{"formula": "Fe5CoGa2", "sg": "R3m", "xc": "r²SCAN", "E_form [eV per atom]": -0.10}
{"formula": "Sc6SeO12", "sg": "R-3", "xc": "r²SCAN", "E_form [eV per atom]": -3.20}